Simulation summary

r2SCAN run on CaMgIrGe2 (I-4m2) finished: theoretical E_gap = 0.00 eV
HSE06 run on LaAsS (I4/mmm) finished: theoretical E_gap = 0.00 eV
HSE06 run on BaLaBiFeO6 (Cm) finished: theoretical E_gap = 0.00 eV
HSE06 run on NbS2 (niobium disulfide) (P1) finished: theoretical E_gap = 0.00 eV; vs experiment: NbS2 (phase not stated): band gap 0 eV (a metal, no gap)
HSE06 run on K3IBrCl (P2_1/m) finished: theoretical E_gap = 5.14 eV
HSE06 run on RbAuS (Cmcm) finished: theoretical E_gap = 2.87 eV
HSE06 run on Sc3SBr7 (P3m1) finished: theoretical E_gap = 3.64 eV
HSE06 run on Fr2TlEuF6 (Fm-3m) finished: theoretical E_gap = 3.15 eV
r2SCAN run on CeRh2Si (Cmcm) finished: theoretical E_gap = 0.00 eV
HSE06 run on AgCdBr3 (P21/m) finished: theoretical E_gap = 2.69 eV
HSE06 run on C20H14Cl2N2 (P-1) finished: theoretical E_gap = 4.49 eV
HSE06 run on NaCaBiF6 (P3) finished: theoretical E_gap = 6.51 eV
HSE06 run on RbK2UCl6 (R3) finished: theoretical E_gap = 3.07 eV
HSE06 run on MgCl2·10H2O (C2/m) finished: theoretical E_gap = 6.54 eV
HSE06 run on CaCo2(P2O7)2 (P1) finished: theoretical E_gap = 2.51 eV
HSE06 run on Sr2NbWO6 (Fm-3m) finished: theoretical E_gap = 0.00 eV
HSE06 run on Ba2LaMoO6 (P2_1/c) finished: theoretical E_gap = 1.24 eV
HSE06 run on CH6O8P2Pu (P2_1/c) finished: theoretical E_gap = 3.31 eV
r2SCAN run on Fe3Ni4Ir (C2/m) finished: theoretical E_gap = 0.00 eV
HSE06 run on afwillite (Ca3Si2O6(OH)2·2H2O) finished: theoretical E_gap = 6.56 eV
r2SCAN+rVV10 run on AuTaTe5 (Cmcm) finished: theoretical E_gap = 0.00 eV
HSE06 run on Au(AsF6)F (P2_1/c) finished: theoretical E_gap = 2.88 eV
HSE06 run on Ag3Cl2F (I4/mmm) finished: theoretical E_gap = 2.09 eV
HSE06 run on Ca2MnO4 (Pbam) finished: theoretical E_gap = 2.80 eV
HSE06 run on NaTbF4 (I4_1/amd) (remark: 4f levels left out) finished: theoretical E_gap = 9.22 eV
HSE06 run on Cs2NaAsCl6 (Fm-3m) finished: theoretical E_gap = 3.94 eV
HSE06 run on V2(SO4)3 (vanadium(III) sulfate) (C2/c) finished: theoretical E_gap = 2.95 eV
r2SCAN run on Sc2WSi2 (P4/mbm) finished: theoretical E_gap = 0.00 eV
HSE06 run on ZnRh2O4 (Fd-3m) finished: theoretical E_gap = 2.90 eV; vs experiment: band gap 2.2 eV (spinel, approximate)
HSE06 run on Sr2CuPoO6 (I4/m) finished: theoretical E_gap = 1.13 eV
r2SCAN run on Nb6PdSn (Cmmm) finished: theoretical E_gap = 0.00 eV
r2SCAN+rVV10 run on CaAl2(NH2)8 (Pc) finished: theoretical E_gap = 3.72 eV